DFT results

DFT-HSE06 run on N on Si's site near the interface of pseudomorphic Si0.75Ge0.25 on Si(001), 0.3 Å into the Si0.75Ge0.25 from interface 1, at a site bonded to 1 Ge + 3 Si (remark: one site in one model) finished: net spin moment (charge state +1) = 0.00 μB, length of the N atom's shortest bond, to Si (charge state +1) = 1.866 Å, intrinsic atomic orbital (IAO) charge of the N atom (charge state +1) = -0.92 e
DFT-r2SCAN run on diffusion of the O vacancy along the Σ3 (112)[1-10] symmetric tilt grain boundary in rock-salt MgO, q = 0 e (remark: this method missed its lab check) finished: migration barrier (along [1-10]) = 2.78 eV, migration barrier (along [11-1]) = 2.78 eV
DFT-r2SCAN run on interstitial oxygen in amorphous indium gallium zinc oxide (In:Ga:Zn = 4:1:1), at a site where it rests at charge 0 as a peroxide ion, with O bonded to Zn at 2.08 Å, In at 2.16 Å, and O bonded to In at 2.18 Å, In at 2.31 Å, Zn at 2.36 Å (remark: a learned potential made the glass; not checked against measurements, and a related check on crystals missed; a single hole may be bound too weakly; one site in one model) finished: transition level below conduction band (-1/-2) = 0.81 eV, transition level above valence band (-1/-2) = 0.34 eV
HISS run on rutile GeO2 (space group P42/mnm), As on Ge's site, net spin 1 μB at charge 0 and 0 μB at charge -1 (remark: one charge is never the lowest (negative U); such barriers missed their lab check, and real ones can be far lower) finished: classical capture barrier from the configuration-coordinate curves (electron capture at charge 0) = 0.02 eV, Marcus capture barrier (electron capture at charge 0) = 0.02 eV, classical capture barrier from the configuration-coordinate curves (hole capture at charge -1) = 1.77 eV, Marcus capture barrier (hole capture at charge -1) = 1.42 eV
r²SCAN on HSE06 geometries run on AlN (aluminium nitride), N interstitial adjacent to substitutional Si on the Al site, charge -1, spin 1/2, about C1 symmetry, nucleus: Al with 4 N at 1.89 to 1.93 Å, 2.7 Å from the atom with the most spin (remark: this charge is never the stable one; the isotropic part lacks core polarization) finished: isotropic ²⁷Al hyperfine coupling a = -5.11 MHz, axial ²⁷Al hyperfine coupling b (A∥ = a + 2b) = 6.11 MHz
r²SCAN+rVV10 run on amorphous Al2O3 with a surface OH density of 7.2 nm⁻², C atom (bonded to 3 H and C; 5.3 Å above the adsorbate-free surface's top heavy atom; one of 3 alike) of intact adsorbed Zr(NEtMe)4, θ = 0.45 nm⁻² (remark: one small patch, and a learned potential made the glass; the surface is metastable, as it has a lower form; at best metastable, as a reacted form is lower; a bond of the surface opens) finished: bond length C-H = 1.09 Å, bond length C-C = 1.53 Å
ωB97M-V/SMD//B3LYP-D4 with no outer waters run on aqueous [TeO2(H3SiO4)(OH)3]²⁻ ion, octahedral, singlet, ligand bound by 1 O, protonated at O ×3; ligand, in any protonation state: silicate finished: HOMO energy = -9.677 eV, LUMO energy (may be a diffuse state) = 0.205 eV, continuum solvation energy = -861.9 kJ/mol, dipole moment (about the center of mass) = 5.22 D
rev-vdW-DF2 run on Ir(111) surface with a (2×2) overlayer of O in fcc hollows at 0.25 ML coverage, band of the C-H stretch of CH bonded to two C and Ir (the lower in wavenumber of 2 such; one mode per cell) at the reacting site after the step RuCp2 → Ru(C5H5)* + C5H5*, 1.0 nm² surface cell (remark: not checked against measurements; the product may have lower forms) finished: infrared intensity (per cell, field normal to the surface) = 0.3 km/mol
rev-vdW-DF2 run on HCO adsorbed on CO-precovered Mo(110) with 7.1 CO per nm², supercell area of 1.12 nm² (remark: the layer rearranges into a higher form than its reference, and a lower one may exist) finished: net Bader charge on the adsorbate = -1.06 e, work function change on adsorption = -0.34 eV, highest harmonic wavenumber of the adsorbate = 2968 cm-1
r²SCAN+rVV10 run on a 3-atom Sn cluster on bare WC(0001), ending in W, lowest form found, unreacted with the surface (remark: this method missed its lab check) finished: binding energy per atom against isolated adatoms (positive if bound) = 0.44 eV, energy to detach one atom as an isolated adatom = 0.70 eV, binding energy per atom against free atoms (positive if bound) = 4.64 eV
DFT-r2SCAN run on 4H-SiC (space group P63mc), C on Si's site next to Mg on Si's site, on the hexagonal site of Si and the quasi-cubic site of Si, net spin 3 μB at charge +1 and 2 μB at charge 0 (remark: the spin is unsure; such values missed their lab check) finished: relaxation energy (charge +1, from the geometry of charge 0) = 0.21 eV, Huang Rhys factor (charge +1, from the geometry of charge 0) = 3.1, effective phonon energy (charge +1, along the +1/0 configuration coordinate) = 50 meV, relaxation energy (charge 0, from the geometry of charge +1) = 0.23 eV, Huang Rhys factor (charge 0, from the geometry of charge +1) = 3.2, effective phonon energy (charge 0, along the +1/0 configuration coordinate) = 55 meV
DFT-r2SCAN run on tantalum nitride Ta4N3 (space group I4/mmm), substitutional Pd on the N site, NaCl-type lattice with ordered vacancies, most favourable of the nonequivalent sites (remark: not checked against measurements; the ideal crystal is unstable in this method) finished: solution energy (against bulk Pd and N2) = 6.94 eV